First-principles data

When a neutral Sn-on-S antisite (next to 3 Sn) in a sheet of Sn2PtS6 (27-atom cell) is calculated with DFT-PBEsol (remark: doubtful), the electron affinity (EA) is 5.4 eV.
We ran DFT-r2SCAN on the (001) LiAlSi2O6 surface (No. 15) (7.4-Å-thick slab) and found that its electron affinity (EA) is 2.7 eV.
When the (010) MgVO3 surface (No. 63) (20.3-Å-thick slab) is calculated with r2SCAN+rVV10, the electron affinity (EA) is 3.7 eV.
We ran LAK on a sheet of Sb4SSeTe4 (Cm) (1 layer) (remark: doubtful) and found that its electron affinity (EA) is 3.9 eV.
We ran DFT-r2SCAN on the (010) Mg6InBi5 surface (No. 2) (13.1-Å-thick slab) and found that its electron affinity (EA) is 4.1 eV.
We ran TASK on the (010) Al3As2Sb surface (No. 31) (12.4-Å-thick slab) and found that its electron affinity (EA) is 3.9 eV.
We ran HSE12s on a sheet of HfZr2S3Te3 (No. 1) (1-layer slab) (remark: doubtful: this k-mesh is coarse for a metal) and found that its electron affinity (EA) is 4.9 eV.
We ran HISS on the (11-20) surface of CdZn4S2Se3 (R3m) (4.0 Å film) and found that its electron affinity (EA) is 3.1 eV.